Computed values

PBEsol on HSE06 geometries predicts that the Ir_Si defect in beta-silicon nitride (space group #176) (charge state -2, total spin 1/2, approximate point group C1) (remark: the ground state is unsure) has a N↑ − N↓ summed over all Ir atoms of 0.56 electrons, a N↑ − N↓ summed over all N atoms of 0.33 electrons and a N↑ − N↓ summed over all Si atoms of 0.10 electrons.
DD-PBE0 on HSE06 geometries gives Ir on Ti's site in tetragonal SrTiO3 (space group I4/mcm) (charge 0, spin 1/2, about C1 symmetry) (remark: some of the distortion may be the host's own) a N↑ − N↓ summed over all Ir atoms of 0.62 electrons, a N↑ − N↓ summed over all O atoms of 0.37 electrons, a N↑ − N↓ summed over all Sr atoms of 0.00 electrons and a N↑ − N↓ summed over all Ti atoms of 0.00 electrons.